Computed values

anatase TiO2 [I41/amd], Co on Ti's site, charge +2, spin 3/2, about C1 symmetry, nucleus: O with 3 Ti at 1.91 to 2.00 Å, 4.21 Å from the atom with the most spin, mean of 2 alike by r2SCAN on HSE06 geometries (remark: a lower, rearranged state exists) -> net spin within the atom's Voronoi cell 0.035 electrons
ZrSiO4 [I41/amd], interstitial Zn by r2SCAN with HSE06 band edges (remark: a lower state may be missing; a further charge may be stable) -> upper limit of the stable charge-state range 2 e, lowest stable charge state q 0.00 e
Mo(CO)6 adsorbed on the I-precovered (4.8 nm⁻²), Si-terminated (112) surface of tetragonal MoSi2, 1.65 nm² cell by rev-vdW-DF2 -> longest intra-adsorbate Mo-C bond length 2.06 Å, carbon–oxygen bond length in the adsorbate 1.15 Å
Mo(110), with half a layer of O in threefold hollows (2×1), one impact of a neutral 50 eV Ar atom, incident along the normal, aimed at a point 0.1 Å from the highest Mo atom, on a line that passes 1.77 Å from O 1.1 Å above the top and 1.78 Å from O 1.1 Å above the top, slab at 0 K, depths below the host's highest atom, negative above it by r2SCAN molecular dynamics (remark: one trajectory, not a mean) -> kinetic energy (KE) of the bombarding particle after 0.8 fs 50.03 eV, kinetic energy (KE) of the bombarding particle after 5 fs 49.92 eV, kinetic energy (KE) of the bombarding particle after 9.2 fs 49.28 eV, kinetic energy (KE) of the bombarding particle after 13.5 fs 46.40 eV, kinetic energy (KE) of the bombarding particle after 18 fs 32.08 eV, kinetic energy (KE) of the bombarding particle after 21.3 fs 7.69 eV
HfZrO4 [P21], Re on Zr's site, an ordered alloy by DFT-HSE06 -> Re–O nearest-neighbour bond length for charge 0 1.99 Å, off-center distance of the Re dopant, charge state 0 0.29 Å, Re–O nearest-neighbour bond length for charge -1 2.02 Å, off-center distance of the Re dopant, charge state -1 0.43 Å, Re–O nearest-neighbour bond length for charge -2 2.07 Å, off-center distance of the Re dopant, charge state -2 0.55 Å
a-In-Ga-O (cation ratio In:Ga = 3:1), Ga atom (bonded to 6 O; 3.71 Å from the defect) at interstitial H (charge -1; as H on metal; nearest metals In at 1.8 Å, In at 1.9 Å, In at 3.0 Å, In at 3.1 Å and In at 3.1 Å) by DFT-r2SCAN (remark: not checked against measurements; a learned potential made the glass; usually not the lowest form at this charge; without the cell's charged background, about 0.2 eV higher per unit of positive charge; with the core hole its sign may differ) -> Ga 1s binding energy shift without final-state effects, relative to the Ga average in the defect-free film -0.24 eV, Ga 1s binding energy shift in the initial-state approximation, relative to the same atom without the defect -0.51 eV
the aqueous cleavage of the Si-O bond of Si(OH)2F-OH by water (helped by H3PO4), 3 further explicit waters, etchant at 1 mol/L, associative path by r2SCAN-D4/SMD//B3LYP-D4 (remark: this method missed its lab check; the change with temperature is unreliable) -> per-bond log10 TST rate (rate in s⁻¹) for 1 M etchant at T = 80 °C 4.4, per-bond log10 TST rate (rate in s⁻¹) for 1 M etchant at T = 160 °C 3.8
amorphous In-Ga oxide (In:Ga = 2:1), O atom (bonded to 2 In and 2 Ga; 3.18 Å from the defect) at an O vacancy (charge +2; the missing O was bonded to 4 In; nearest metals In at 1.8 Å, In at 2.3 Å, In at 2.5 Å, In at 2.8 Å and Ga at 3.5 Å) by DFT-r2SCAN (remark: not checked against measurements; a learned potential made the glass; includes a lasting rearrangement of the glass; without the cell's charged background, about 0.2 eV higher per unit of positive charge; with the core hole its sign may differ) -> O 1s binding energy shift without final-state effects, relative to the O average in the defect-free film 0.52 eV, O 1s binding energy shift in the initial-state approximation, relative to the same atom without the defect 0.46 eV
α-tin monoxide [P4/nmm], H–H defect pair (H_i–H_i), charge 0, C4v symmetry, local vibrational mode: the 2nd highest of 3, mainly a rattling of the whole H2 molecule by RPBE at r2SCAN's lattice (remark: rough, as the stretch pulls hard on its neighbours) -> wave number within the harmonic approximation 858 cm⁻¹
vanadium nitride [P-6m2], chlorine trapped by the vanadium vacancy by PBEsol on rescaled r2SCAN geometries (remark: not checked against measurements; the lowest interstitial has a host atom off its site, which may take a high barrier to reach; in the undisturbed crystal it would dissolve less, bind to vacancies much more strongly and perhaps move faster; the small cell strains the interstitial, raising its energy) -> log10 of the vacancy-to-host-atom ratio at which half of the chlorine is trapped at 100 °C -55.2, log10 of the vacancy-to-host-atom ratio at which half of the chlorine is trapped at 400 °C -31.0, log10 of the vacancy-to-host-atom ratio at which half of the chlorine is trapped at 800 °C -19.7
As_Si substituent at a Si dangling-bond site with three N back-bonds near the Si3N4/polar-GaN interfaces, 1.0 Å into the amorphous Si3N4 from interface 2, the N face, (000-1), of GaN against Si3N4 by DFT-HSE06 (remark: one site in one model) -> net spin moment, q = +1 1 μB, shortest interatomic distance from the As atom to a bonded neighbour, N, charge state +1 1.821 Å, IAO partial charge on As (charge state +1) 1.03 e, maximum Hirshfeld spin moment on a single atom (N), charge state +1 0.67 μB
gaseous GeH2(iBu), name: dihydrido(isobutyl)germanium by G0W0@ωB97X-D3(BJ)//ωB97X-D3(BJ) (remark: not checked against measurements) -> ionisation energy of occupied level 7, counted from the highest, degenerate levels grouped 12.3 eV, ionisation energy of occupied level 8, counted from the highest, degenerate levels grouped 12.7 eV, ionisation energy of occupied level 9, counted from the highest, degenerate levels grouped 13.7 eV, ionisation energy of occupied level 10, counted from the highest, degenerate levels grouped 14.6 eV, ionisation energy of occupied level 11, counted from the highest, degenerate levels grouped 15.2 eV, ionisation energy of occupied level 12, counted from the highest, degenerate levels grouped 15.9 eV
a-In-Zn-O (cation ratio In:Zn = 1:1), Zn atom (bonded to 5 O; to 4 O without the defect; 3.88 Å from the defect) at interstitial H (charge +1; as a hydroxyl; nearest metals In at 2.6 Å, In at 2.7 Å, In at 2.8 Å, Zn at 3.0 Å and In at 3.1 Å) by DFT-r2SCAN (remark: such values missed their lab check; a learned potential made the glass) -> electric quadrupole interaction constant C_Q(⁶⁷Zn) 22.2 MHz, asymmetry η_Q of the quadrupole coupling tensor 0.40
α-gallium oxide, Be-for-Ga substitution by DD-RSH-CAM (remark: a charge may not be stable; the carriers may be the host's own; the host's gap may be too wide; this method missed its lab check) -> triple donor level (+3/+2) above E_v 1.70 eV, triple donor level (+3/+2) below E_c 4.20 eV
NaCl-type MgO–ZnO superlattice with (111) orientation, 2 and 2 cation planes in turn, stress-free, space group R-3m, pseudocubic axes a ≤ b ≤ c by PBEsol on r2SCAN+rVV10 geometries (remark: not checked against measurements) -> average magnesium Born charge along a 2.12 e, average Born effective charge of Mg along the b axis 2.12 e, mean magnesium Born dynamical charge along c 2.12 e, average zinc Born charge along a 2.20 e, average Born effective charge of Zn along the b axis 2.20 e, mean zinc Born dynamical charge along c 2.20 e
clean Pt(111) surface, Cl atom (bonded to Si, and to Pt of the surface) of intact adsorbed SiMe3Cl, coverage 0.94 per nm² by PBEsol ΔSCF on r2SCAN+rVV10 geometries (remark: its lab check passed, but had no case like this; at best metastable, as a reacted form is lower) -> Cl 2p3/2 BE (vs. E_F, one-point calibration to experiment) 198.86 eV
P-4m2 InAlP2 doped with 1.4×10^21 cm^-3 Te on P sites (6.25% substitution), ordered alloy, periodic array of neutral dopants, at the undoped r2SCAN lattice, no spin-orbit coupling by TASK on r2SCAN geometries (remark: the same calculation in HSE06 missed its lab check; the band edge that is followed isn't the host's outermost in this method) -> calculated Δ(E_C − E_V) of the pristine host with the same density n of jellium-compensated electrons -0.070 eV
surface reaction SiCHCH2* → CH2CH* + Si* over η2-CuAl(001) (Al/Cu termination, b < c < a setting) by RPBE//rev-vdW-DF2 -> barrier height from the adsorbed reactant to the transition state 0.53 eV
aluminum arsenide [F-43m], Si substituting for Al at the Al core of a 30° Shockley partial, Burgers vector 1/6⟨112⟩, line along ⟨110⟩, glide plane (111), core structure: glide set, with its core atoms paired along the line, one defect per 16.1 Å of line by dielectric-dependent r2SCAN hybrid on r2SCAN geometries (remark: the same calculation in r2SCAN missed its lab check in Si; includes the potential of a charged line, which depends on the cell) -> dislocation binding energy of the defect with charge +1, positive if attractive 1.13 eV
Mn substituting for Si at the coincidence interface of C54 TiSi2(001) with N-terminated wurtzite AlN(000-1), substituting for Si 2.9 Å from the interface plane, one solute atom per 0.79 nm², matched at 4:9 surface cells, rotated by 0.1°, AlN strained by 2.5% and 1.9%, with a the shortest axis and c the longest by DFT-r2SCAN (remark: not checked against measurements; an idealized interface, with no sites tried inside the AlN) -> solute binding energy relative to a substitutional site in bulk TiSi2, negative if bound -1.73 eV
single Ag adatom on bare CoSi2(111), ending in a Si-Co-Si trilayer by transition-state theory on rev-vdW-DF2 with r2SCAN+rVV10's prefactor (remark: the same calculation in r2SCAN+rVV10 missed its lab check on barriers) -> hop frequency per pathway in the easiest direction at 25 °C 810000 s⁻¹, hop frequency per pathway in the easiest direction at 100 °C 1.8e+07 s⁻¹, hop frequency per pathway in the easiest direction at 250 °C 6e+08 s⁻¹, hop frequency per pathway in the easiest direction at 400 °C 4.2e+09 s⁻¹
amorphous In-Ga-Zn-O (In:Ga:Zn = 1:3:6), Ga atom (bonded to 4 O; 3.97 Å from the defect) at an O vacancy (charge 0; the missing O was bonded to 2 Ga and 2 Zn; nearest metals Ga at 1.5 Å, Zn at 1.6 Å, Zn at 2.3 Å, Ga at 2.7 Å and Ga at 3.5 Å) by DFT-r2SCAN (remark: not checked against measurements; a learned potential made the glass; with the core hole its sign may differ) -> Ga 1s binding energy shift without final-state effects, relative to the Ga average in the defect-free film 0.27 eV, Ga 1s binding energy shift in the initial-state approximation, relative to the same atom without the defect -0.08 eV
baddeleyite (zirconia), Pt-for-Zr substitution, charge +2, spin 1, about C1 symmetry by DFT-HSE06 (remark: a lower, rearranged state exists) -> total spin population on the O atoms 1.48 electrons, total spin population on the Pt atoms 0.54 electrons, total spin population on the Zr atoms -0.02 electrons
bare Rh(111), surface Rh atom (bonded to 9 Rh, and to 2 C of the adsorbate; 0.2 Å above the adsorbate-free surface's top heavy atom) beside the adsorbed product of the step Et* → CH2=CH2* + H* (earlier: Et is adsorbed alone), coverage 1.01 per nm² by PBEsol ΔSCF on r2SCAN+rVV10 geometries (remark: the product may have lower forms) -> Rh 3d5/2 BE (vs. E_F, one-point calibration to experiment) 307.18 eV, Rh 3d5/2 relative binding energy (substrate line set to zero) -0.04 eV
amorphous In-Ga-Zn-O (In:Ga:Zn = 4:1:1), O atom (of a hydroxyl; neighbours In at 2.14 Å (which has 6 O), In at 2.21 Å (5 O); H at 0.985 Å; 0.99 Å from the defect) at interstitial H (charge -1; as a hydroxyl; nearest metals In at 2.6 Å, In at 2.7 Å, In at 2.7 Å, In at 3.0 Å and In at 3.1 Å) by r2SCAN ΔSCF (remark: a learned potential made the glass; it may ionize in a larger cell; metals trap two of the electrons, and in HSE06 such forms are almost never as stable as charge +1; without the cell's charged background, about 0.2 eV higher per unit of positive charge) -> ΔE_B(O 1s) with respect to the pristine-film O average 0.86 eV
gas-phase dissociation GaBr3(SMe2) → GaBr3 + Me2S by CCSD(T)//ωB97X-D3(BJ) (remark: not checked against measurements) -> BDE(0 K) 1.11 eV
alpha-alumina [R-3c], Hf–Zr defect pair (Hf_Al–Zr_Al), charge +1, spin 1/2, about C3 symmetry, nucleus: O with 2 Al at 1.86 to 1.87 Å, 1 Hf at 2.13 Å and 1 Zr at 2.18 Å, 2.18 Å from the atom with the most spin, mean of 3 alike by PBEsol on HSE06 geometries -> isotropic hyperfine interaction with the oxygen-17 nucleus -6.82 MHz, uniaxial hyperfine constant b of the oxygen-17 nucleus (A∥ = a + 2b) -5.06 MHz, ¹⁷O quadrupole coupling constant -2.73 MHz, net spin within the atom's Voronoi cell 0.052 electrons
borosilicate glass with four B to 15 Si (modelled as Si30B8O72), reaction Si-O + HCl → Si-Cl + H-O of one molecule with one Si-O bond, at one 1.61 Å bond picked as typical, with the attacked Si bonded to 4 O, and the leaving O to 2 Si at an angle of 144° to the bond by rev-vdW-DF2 on r2SCAN+rVV10 geometries (remark: barely checked against measurements; the glass is a bond-switching model; probably about 0.2 eV too low, to judge by coupled cluster on molecules) -> reaction barrier measured from the free molecule and the empty glass 1.44 eV, activation energy relative to the molecule's lowest-energy state next to the bond 1.83 eV
RhSi [Pnma], Cr on Si's site by RPBE on r2SCAN geometries (remark: not checked against measurements) -> Cr impurity formation energy, referenced to bulk Cr and bulk Si 2.76 eV
gas-phase protolysis Ti(CH3)(NH2)Cp2 + NH3 → Ti(NH2)2Cp2 + CH4 by PBE0-D3(BJ)//ωB97X-D3(BJ) (remark: the same calculation in ωB97M-V missed its lab check on transition metals' reaction enthalpies) -> enthalpy change of the reaction at 298 K -55.8 kJ mol⁻¹
3-layer stack of α-In2Se3-type Ga2Se3 (fourfold side down) in AbBcA BcCaB CaAbC stacking, sites lettered from the bottom, anions in capitals by rev-vdW-DF2 (remark: not checked against measurements; rough, as the gap is nearly or fully closed) -> electrostatic potential difference (vacuum above minus vacuum below) -2119.3 mV, P_2D (out of plane, positive upward) -18.765 pC/m
alpha-quartz SiO2 [P3221], Mg on Si's site next to interstitial H, in its lowest form at each charge by DFT-HSE06 (remark: the supercell may bias an open shell's anisotropy; not checked against measurements) -> strain derivative of the formation energy in charge state 0 under tensile biaxial strain in the (001) plane -152 meV/%, rate of change of the formation energy with uniaxial-stress tensile strain along [100], q = 0, lowest value over orientations -106 meV/%, strain sensitivity of the defect formation energy under [100] uniaxial tensile stress, signed maximum over orientations (q = 0) -14 meV/%